VPt₃ (P6₃/mmc), j: 0.85, double counting: fixed, bands: r2scan, kelvin: 600
functional: r²SCAN+DMFT at 600 K with J = 0.85 eV and a fixed double counting
change in resistivity ρ on lowering the assumed scattering rate from Γ to Γ/10: 66 %

Ru3V2O10 (P42/mnm), double counting: fixed, bands: r2scan, kelvin: 600
functional: r²SCAN+DMFT at 600 K with a fixed double counting
change in resistivity ρ on lowering the assumed scattering rate from Γ to Γ/10: 53 %

CoPt (Pmma), double counting: fixed, bands: r2scan, kelvin: 600
functional: r²SCAN+DMFT at 600 K with a fixed double counting
change in resistivity ρ on lowering the assumed scattering rate from Γ to Γ/10: 19 %
κe(600 K) from paramagnetic DMFT: 30.6 W/m-K

Ti₄V₄Fe₁₄NiBeSi₈ (F-43m), double counting: fixed, bands: r2scan, kelvin: 600
functional: r²SCAN+DMFT at 600 K with a fixed double counting
change in resistivity ρ on lowering the assumed scattering rate from Γ to Γ/10: 60 %

LiNi₆O₇ (R-3), double counting: following, bands: r2scan, kelvin: 600
functional: r²SCAN+DMFT at 600 K
change in resistivity ρ on lowering the assumed scattering rate from Γ to Γ/10: 7 %
κe(600 K) from paramagnetic DMFT: 2.5 W/m-K

KBa₂CrNbReO₉ (P3m1), double counting: fixed, bands: r2scan, kelvin: 600
functional: r²SCAN+DMFT at 600 K with a fixed double counting
change in resistivity ρ on lowering the assumed scattering rate from Γ to Γ/10: 31 %
κe(600 K) from paramagnetic DMFT: 4.2 W/m-K

FeAl (P4/mmm), j: 1.4, double counting: fixed, bands: r2scan, kelvin: 600
functional: r²SCAN+DMFT at 600 K with J = 1.4 eV and a fixed double counting
change in resistivity ρ on lowering the assumed scattering rate from Γ to Γ/10: 15 %
S²σ (paramagnetic, DMFT, T = 600 K): 0.1 μW/(cm K²)
κe(600 K) from paramagnetic DMFT: 11.9 W/m-K

Mn₃N (P6₃22), double counting: fixed, bands: r2scan, kelvin: 600
functional: r²SCAN+DMFT at 600 K with a fixed double counting
change in resistivity ρ on lowering the assumed scattering rate from Γ to Γ/10: 1 %

K2NiF4-type Ba2RuO4 (I4/mmm)
functional: r²SCAN+DMFT at 600 K
change in resistivity ρ on lowering the assumed scattering rate from Γ to Γ/10: 31 %
κe(600 K) from paramagnetic DMFT: 3.7 W/m-K

CrCoGa₂ (P2₁/c), double counting: fixed, bands: r2scan, kelvin: 600
functional: r²SCAN+DMFT at 600 K with a fixed double counting
change in resistivity ρ on lowering the assumed scattering rate from Γ to Γ/10: 4 %
S²σ (paramagnetic, DMFT, T = 600 K): 0.1 μW/(cm K²)
κe(600 K) from paramagnetic DMFT: 8.6 W/m-K

ThMnFe₃P₁₂ (R-3), double counting: fixed, bands: r2scan, kelvin: 600
functional: r²SCAN+DMFT at 600 K with a fixed double counting
change in resistivity ρ on lowering the assumed scattering rate from Γ to Γ/10: 56 %

Sr₂LaCu₃O₆ (Cmcm), double counting: fixed, bands: r2scan, kelvin: 600
functional: r²SCAN+DMFT at 600 K with a fixed double counting
change in resistivity ρ on lowering the assumed scattering rate from Γ to Γ/10: 48 %